Within r2SCAN meta-GGA, Ti3TcRh2 (P4/mmm) is found to have a spectral reflectance R(λ) at 450 nm of 54 %, a spectral reflectance R(λ) at 550 nm of 55 %, a spectral reflectance R(λ) at 633 nm of 54 % and a spectral reflectance R(λ) at 650 nm of 54 %.
Pd8AuAl2 (Immm) was studied in r2SCAN meta-GGA, where its spectral reflectance R(λ) at 450 nm equals 58 %, its spectral reflectance R(λ) at 550 nm equals 61 %, its spectral reflectance R(λ) at 633 nm equals 63 % and its spectral reflectance R(λ) at 650 nm equals 63 %.
Within r2SCAN meta-GGA, Mg8CuIn2 (Immm) is found to have a spectral reflectance R(λ) at 450 nm of 81 %, a spectral reflectance R(λ) at 550 nm of 79 %, a spectral reflectance R(λ) at 633 nm of 78 % and a spectral reflectance R(λ) at 650 nm of 77 %.
Ba2PtIn2 (C2/m) was studied in r2SCAN meta-GGA, where its spectral reflectance R(λ) at 450 nm equals 41 %, its spectral reflectance R(λ) at 550 nm equals 44 %, its spectral reflectance R(λ) at 633 nm equals 50 % and its spectral reflectance R(λ) at 650 nm equals 50 %.
Hf2MoAu (P4/mmm) was studied in r2SCAN meta-GGA, where its spectral reflectance R(λ) at 450 nm equals 48 %, its spectral reflectance R(λ) at 550 nm equals 47 %, its spectral reflectance R(λ) at 633 nm equals 47 % and its spectral reflectance R(λ) at 650 nm equals 48 %.
Within r2SCAN meta-GGA, LaMgAuSi2 (I-4m2) is found to have a spectral reflectance R(λ) at 450 nm of 49 %, a spectral reflectance R(λ) at 550 nm of 49 %, a spectral reflectance R(λ) at 633 nm of 47 % and a spectral reflectance R(λ) at 650 nm of 47 %.
CoAs (P63/mmc) was studied in r2SCAN meta-GGA, where its spectral reflectance R(λ) at 450 nm equals 34 %, its spectral reflectance R(λ) at 550 nm equals 50 %, its spectral reflectance R(λ) at 633 nm equals 54 % and its spectral reflectance R(λ) at 650 nm equals 56 %.
Mn4InC2As (P-6m2) was studied in r2SCAN meta-GGA, where its spectral reflectance R(λ) at 450 nm equals 53 %, its spectral reflectance R(λ) at 550 nm equals 54 %, its spectral reflectance R(λ) at 633 nm equals 54 % and its spectral reflectance R(λ) at 650 nm equals 53 %.
MgNb3S6 (P6322) was studied in r2SCAN meta-GGA, where its spectral reflectance R(λ) at 450 nm equals 38 %, its spectral reflectance R(λ) at 550 nm equals 36 %, its spectral reflectance R(λ) at 633 nm equals 33 % and its spectral reflectance R(λ) at 650 nm equals 32 %.
Mg2ZrIr2 (Cmmm) was studied in r2SCAN meta-GGA, where its spectral reflectance R(λ) at 450 nm equals 47 %, its spectral reflectance R(λ) at 550 nm equals 62 %, its spectral reflectance R(λ) at 633 nm equals 62 % and its spectral reflectance R(λ) at 650 nm equals 62 %.
Within r2SCAN meta-GGA, CrMnFeSb (F-43m) is found to have a spectral reflectance R(λ) at 450 nm of 50 %, a spectral reflectance R(λ) at 550 nm of 42 %, a spectral reflectance R(λ) at 633 nm of 48 % and a spectral reflectance R(λ) at 650 nm of 48 %.
Within r2SCAN meta-GGA, Y3Ni2Ga7 (Cmmm) is found to have a spectral reflectance R(λ) at 450 nm of 46 %, a spectral reflectance R(λ) at 550 nm of 54 %, a spectral reflectance R(λ) at 633 nm of 61 % and a spectral reflectance R(λ) at 650 nm of 63 %.
Within r2SCAN meta-GGA, Ca4PtSn3 (Pmm2) is found to have a spectral reflectance R(λ) at 450 nm of 39 %, a spectral reflectance R(λ) at 550 nm of 47 %, a spectral reflectance R(λ) at 633 nm of 45 % and a spectral reflectance R(λ) at 650 nm of 44 %.
Y3Sb2As (I4/mmm) was studied in r2SCAN+rVV10, where its spectral reflectance R(λ) at 450 nm equals 37 %, its spectral reflectance R(λ) at 550 nm equals 38 %, its spectral reflectance R(λ) at 633 nm equals 38 % and its spectral reflectance R(λ) at 650 nm equals 38 %.
Mg2VRh3 (Cmmm) was studied in r2SCAN meta-GGA, where its spectral reflectance R(λ) at 450 nm equals 63 %, its spectral reflectance R(λ) at 550 nm equals 57 %, its spectral reflectance R(λ) at 633 nm equals 57 % and its spectral reflectance R(λ) at 650 nm equals 57 %.
Within r2SCAN meta-GGA, SrRhSi2 (P21/m) is found to have a spectral reflectance R(λ) at 450 nm of 41 %, a spectral reflectance R(λ) at 550 nm of 44 %, a spectral reflectance R(λ) at 633 nm of 48 % and a spectral reflectance R(λ) at 650 nm of 47 %.
VPd3Pt2 (Cmmm) was studied in r2SCAN meta-GGA, where its spectral reflectance R(λ) at 450 nm equals 68 %, its spectral reflectance R(λ) at 550 nm equals 68 %, its spectral reflectance R(λ) at 633 nm equals 68 % and its spectral reflectance R(λ) at 650 nm equals 68 %.
Within r2SCAN meta-GGA, SmFeSi (P4/nmm) is found to have a spectral reflectance R(λ) at 450 nm of 42 %, a spectral reflectance R(λ) at 550 nm of 43 %, a spectral reflectance R(λ) at 633 nm of 48 % and a spectral reflectance R(λ) at 650 nm of 48 %.
Within r2SCAN meta-GGA, Ti5Co (P63/mmc) is found to have a spectral reflectance R(λ) at 450 nm of 54 %, a spectral reflectance R(λ) at 550 nm of 54 %, a spectral reflectance R(λ) at 633 nm of 57 % and a spectral reflectance R(λ) at 650 nm of 58 %.
Co2NbSn (Fm-3m) was studied in r2SCAN meta-GGA, where its spectral reflectance R(λ) at 450 nm equals 59 %, its spectral reflectance R(λ) at 550 nm equals 59 %, its spectral reflectance R(λ) at 633 nm equals 56 % and its spectral reflectance R(λ) at 650 nm equals 54 %.
Within r2SCAN meta-GGA, DyCoIn5 (P4/mmm) is found to have a spectral reflectance R(λ) at 450 nm of 62 %, a spectral reflectance R(λ) at 550 nm of 65 %, a spectral reflectance R(λ) at 633 nm of 59 % and a spectral reflectance R(λ) at 650 nm of 58 %.
Within r2SCAN meta-GGA, MnPtCuZn (F-43m) is found to have a spectral reflectance R(λ) at 450 nm of 58 %, a spectral reflectance R(λ) at 550 nm of 57 %, a spectral reflectance R(λ) at 633 nm of 57 % and a spectral reflectance R(λ) at 650 nm of 57 %.
Sc4NiPd2Ag (R-3m) was studied in r2SCAN meta-GGA, where its spectral reflectance R(λ) at 450 nm equals 28 %, its spectral reflectance R(λ) at 550 nm equals 38 %, its spectral reflectance R(λ) at 633 nm equals 48 % and its spectral reflectance R(λ) at 650 nm equals 50 %.
Within r2SCAN meta-GGA, Ba2CuAl4Si3 (P-4m2) is found to have a spectral reflectance R(λ) at 450 nm of 55 %, a spectral reflectance R(λ) at 550 nm of 52 %, a spectral reflectance R(λ) at 633 nm of 53 % and a spectral reflectance R(λ) at 650 nm of 53 %.
Within r2SCAN meta-GGA, Ti2BC (Cmcm) is found to have a spectral reflectance R(λ) at 450 nm of 46 %, a spectral reflectance R(λ) at 550 nm of 49 %, a spectral reflectance R(λ) at 633 nm of 50 % and a spectral reflectance R(λ) at 650 nm of 50 %.
YNiAl5 (P4/mmm) was studied in r2SCAN meta-GGA, where its spectral reflectance R(λ) at 450 nm equals 55 %, its spectral reflectance R(λ) at 550 nm equals 55 %, its spectral reflectance R(λ) at 633 nm equals 54 % and its spectral reflectance R(λ) at 650 nm equals 54 %.
Within r2SCAN meta-GGA, YRuAl3 (Pm-3m) is found to have a spectral reflectance R(λ) at 450 nm of 47 %, a spectral reflectance R(λ) at 550 nm of 48 %, a spectral reflectance R(λ) at 633 nm of 49 % and a spectral reflectance R(λ) at 650 nm of 51 %.
Pt4Cu (R-3m) was studied in r2SCAN meta-GGA, where its spectral reflectance R(λ) at 450 nm equals 68 %, its spectral reflectance R(λ) at 550 nm equals 74 %, its spectral reflectance R(λ) at 633 nm equals 75 % and its spectral reflectance R(λ) at 650 nm equals 75 %.
Within r2SCAN meta-GGA, Sc3Pt4In (R-3m) is found to have a spectral reflectance R(λ) at 450 nm of 30 %, a spectral reflectance R(λ) at 550 nm of 46 %, a spectral reflectance R(λ) at 633 nm of 63 % and a spectral reflectance R(λ) at 650 nm of 64 %.
Zr2ZnC (R-3m) was studied in r2SCAN meta-GGA, where its spectral reflectance R(λ) at 450 nm equals 48 %, its spectral reflectance R(λ) at 550 nm equals 37 %, its spectral reflectance R(λ) at 633 nm equals 45 % and its spectral reflectance R(λ) at 650 nm equals 45 %.
MgZn2Ga2 (I4/mmm) was studied in r2SCAN meta-GGA, where its spectral reflectance R(λ) at 450 nm equals 77 %, its spectral reflectance R(λ) at 550 nm equals 73 %, its spectral reflectance R(λ) at 633 nm equals 69 % and its spectral reflectance R(λ) at 650 nm equals 69 %.
Within r2SCAN meta-GGA, Ba2TaNb4O9 (P4/mmm) is found to have a spectral reflectance R(λ) at 450 nm of 23 %, a spectral reflectance R(λ) at 550 nm of 37 %, a spectral reflectance R(λ) at 633 nm of 31 % and a spectral reflectance R(λ) at 650 nm of 31 %.